Calculated properties

| formula | case | theory | remark | q (E_VBM ≤ EF ≤ E_CBM, ZnO) [e] |
|---|---|---|---|---|
| O vacancy near the a-Al2O3/ZnO(11-20) interface | 4.2 Å into the amorphous Al2O3 from interface 2, at a site bonded to 3 Al | r²SCAN | one site in one model; shallow levels aren't counted; a lower structure may be missing | 2 |